Simulation summary

crystal; symmetry; system; method; remark; result
monoclinic NaMnSi₂O₆; C2/c; FM state; BLYP; -; maximum local spin moment 3.179 μ_B
trigonal sodium thorium antimonide Na₂ThSb₂; P3̄m1; -; PBEsol; doubtful; direction-averaged hole mass m_h (harmonic mean) 0.373 m0
hexagonal CaAgBi intermetallic; P6̄m2; -; HSE06; -; density of states within about 0.2 eV of the Fermi energy 0.121 states/eV per atom
monoclinic ordered Hg₀.₅Zn₀.₅S₀.₅Se₀.₅; P2/m; -; PBEsol; -; compression modulus 82 GPa
ZrSnSe2S2; P-4; +2.4% biaxial strain in the (110) plane, other dimensions held; optB86b-vdW; -; calculated direct gap E_g,dir 1.013 eV
tetragonal scandium silver oxide ScAg₂O₄; I4₁/a; [001] axis strained uniaxially by -1.5%; PBEsol; -; volume per atom 11.3 Å^3/atom
tetragonal HfPt₂Ni intermetallic; I4/mmm; -; GAM; -; volume per atom 15.6 Å^3/atom
tetragonal Ti₄Pd intermetallic; I4/mmm; -; PBEsol; -; volume per atom 15.9 Å^3/atom
Hg4Ag5; I4/mmm; on the lattice of Au4Ag5; PBEsol; -; density of states within about 0.2 eV of the Fermi energy 0.260 states/eV per atom
MoGa; R-3m; -; MACE-MPA-0 (machine-learned potential); -; volume per atom 15.5 Å^3/atom
orthorhombic indium gallium aluminum phosphide InGa₄AlP₆; Pmm2; -; r2SCAN; -; median of the optical transition energies 4.836 eV
orthorhombic vanadium tungsten oxide VW₃O₈; Pmmn; -; PBEsol; doubtful: the cells may differ in a second way, such as a distortion that only some of them made, so their differences needn't come from the stated change; relative energy vs. Immm ordering -14.88 meV per atom